Calculated properties

## GaPu (R-3m)
r2SCAN+SOC results
remark: not the ground state
net moment: 2.11 μB per atom

## TiCrSb (Pnma)
PBEsol results
net moment: 0.00 μB per atom

## RuInO4 (P21/c), +3% biaxial strain in the (001) plane, other dimensions held
HSE06 results
net moment: 0.50 μB per atom

## Ni8Ru (I4/mmm)
TM results
net moment: 0.70 μB per atom